Simulation summary

Task: estimate the r²SCAN+rVV10 result for Y3CoO6 (Cmc21, No. 36).
Answer: smallest energy separation to the next band among states near the valence band maximum 0.00 eV, hole effective mass in the lightest direction 19.09 m0, abs(Ev↑ − Ev↓) 0.63 eV and vertical energy spacing from the valence band edge to the next band below 0.01 eV